Calculated properties

[r²SCAN+U] FeKSi2O6 in P1: max. atomic moment = 3.74 Bohr magnetons, net magnetization = 0.00 T, energy of the lowest non-ferromagnetic order relative to the ferromagnetic state = -111.9 meV per magnetic atom